Simulation summary

[PBE0-D3(BJ)/SMD//B3LYP-D4] hydrolytic Si–N scission by the acid H₃O⁺(aq) in a Si(OH)₃-NH₂ cluster representing silicon nitride, with 2 extra explicit water molecules and 1 M etchant, via an associative route other than the lowest route identified (remark: this method missed its lab check; ωB97M-V's Si-N barriers are far below those from measured etch rates): ΔG‡ at 25 °C (maximum rise in G from the reactants or any prior minimum) = 33.7 kJ/mol
[PBE0-D3(BJ)/SMD//B3LYP-D4] aqueous cleavage of the Si-O bond of Si(OH)2-O in the ring Si(OH)2O(Si(OH)2O)2 (a cluster model of strained SiO2) by water, neat H₂O, 3 added explicit H₂O, associative route other than the lowest-lying one located (remark: this method missed its lab check): ΔG‡ at 25 °C (maximum rise in G from the reactants or any prior minimum) = 104.9 kJ/mol
[LC-ωPBE-D3(BJ)/SMD//B3LYP-D4] cleavage of the Ta–O bond by aqueous HF₂⁻ in the TaO(OH)₂-OTaO(OH)₂ cluster model of Ta₂O₅, 3 added explicit waters, c(etchant) = 1 mol/L, via initial addition of the new group to the metal (remark: this method missed its lab check; rough, as its top isn't a saddle; the metal has fewer neighbors than in many solids, so may react far more easily than its film; the metal may hold too few waters; ωB97M-V's barriers on metals are below measured ones; forms with a further bridge, which can be much lower, were left out): ΔG‡ at 25 °C (maximum rise in G from the reactants or any prior minimum) = 86.2 kJ/mol, log10 of the reaction rate per bond in 1/s from the Eyring equation at 25 °C with 1 M etchant = -2.3
[r2SCAN-D4/SMD//B3LYP-D4] Si–H oxidation in Si(GeH₃)F₂–H (SiGe model cluster) by HO₂⁻(aq), explicit solvation by 3 extra waters, 1 molar etchant, oxidation in more than one elementary step (remark: this method missed its lab check): ΔG‡ at 25 °C (maximum rise in G from the reactants or any prior minimum) = 26.6 kJ/mol, log10 of the reaction rate per bond in 1/s from the Eyring equation at 25 °C with 1 M etchant = 8.1
[ωB97M-V/SMD//B3LYP-D4] the aqueous cleavage of the Si-O bond of SiF-O at a corner of the cage Si4O6, whose other corners bear H (a cluster model of SiO2) by F⁻, 3 further explicit waters, etchant at 1 mol/L, an alternative to the lowest path found, associative path (remark: this method missed its lab check): ΔG‡ at 25 °C (maximum rise in G from the reactants or any prior minimum) = 43.4 kJ/mol
[ωB97M-V/SMD//B3LYP-D4] wet-etch step in which HF in water breaks the Ge-Si bond of the SiGe cluster model GeF₃-SiH₃, with 3 extra explicit water molecules and 1 M etchant, via an associative route other than the lowest route identified (remark: this method missed its lab check; ωB97M-V's barriers for Ge and SiGe are far above those from measured etch rates): ΔG‡ at 25 °C (maximum rise in G from the reactants or any prior minimum) = 182.4 kJ/mol
[PBE0-D3(BJ)/SMD//B3LYP-D4] the aqueous oxidation of the Si-P bond of SiH2(OH)-PH2 (a cluster model of phosphorus-doped silicon) by H2O2, 3 further explicit waters, etchant at 1 mol/L, an alternative to the lowest path found, multistep oxidation (remark: this method missed its lab check): ΔG‡ at 25 °C (maximum rise in G from the reactants or any prior minimum) = 99.5 kJ/mol
[ωB97M-V/C-PCM//B3LYP-D4] aqueous cleavage of the Si-O bond of Si(CH2Cl)(OH)2-OSiH3 (a cluster model of a low-k film or a silane's monolayer) by water, model with 3 extra explicit waters, reacting associatively in pure water (remark: this method missed its lab check): ΔG‡ at 25 °C (maximum rise in G from the reactants or any prior minimum) = 97.2 kJ/mol, log10 of the Eyring rate constant per bond (s⁻¹) in pure water at 25 °C = -4.2
[ωB97M-V/SMD//B3LYP-D4] aqueous-phase scission of the Si-O linkage by F⁻ in the Si(CH₃)₃-OSiH₃ cluster representing a low-κ organosilicate dielectric, 3 additional explicit H₂O, etchant at 1 mol L⁻¹, associative reaction path (remark: this method missed its lab check): ΔG‡ at 25 °C (maximum rise in G from the reactants or any prior minimum) = 85.9 kJ/mol, log10 of the reaction rate per bond in 1/s from the Eyring equation at 25 °C with 1 M etchant = -2.3, common logarithm of the per-bond second-order rate constant k_2 in L mol⁻¹ s⁻¹ (Eyring theory, 25 °C, infinite dilution) = -2.3
[ωB97M-V/C-PCM//B3LYP-D4] cleavage of the Ge–O bond by aqueous HF₂⁻ in the GeCl₂(OH)-OGeH₃ cluster model of GeO₂, 3 additional explicit H₂O, etchant at 1 mol L⁻¹, associative reaction path (remark: this method missed its lab check): ΔG‡ at 25 °C (maximum rise in G from the reactants or any prior minimum) = 31.0 kJ/mol, log10 of the reaction rate per bond in 1/s from the Eyring equation at 25 °C with 1 M etchant = 7.4
[ωB97M-V/C-PCM//B3LYP-D4] the aqueous cleavage of the Si-N bond of Si(NHSiH3)2F-NHSiH3 (a cluster model of silicon nitride) by H2SO4, 3 further explicit waters, etchant at 1 mol/L, its parts already together, an alternative to the lowest path found, associative path (remark: this method missed its lab check; ωB97M-V's Si-N barriers are far below those from measured etch rates): ΔG‡ at 25 °C (maximum rise in G from the reactants or any prior minimum) = 42.4 kJ/mol
[DLPNO-CCSD(T)/CBS//B3LYP-D4 plus ωB97M-V/SMD solvation] the aqueous cleavage of the Si-N bond of Si(NH2)2-NH in the ring Si(NH2)2NH(SiH2NH) (a cluster model of silicon nitride) by acid hydrolysis with H3O⁺, 3 further explicit waters, etchant at 1 mol/L, associative path (remark: this method missed its lab check; probably overstates the barrier, as another protonated group would leave first; ωB97M-V's Si-N barriers are far below those from measured etch rates): ΔG‡ at 25 °C (maximum rise in G from the reactants or any prior minimum) = 26.2 kJ/mol, log10 of the reaction rate per bond in 1/s from the Eyring equation at 25 °C with 1 M etchant = 8.2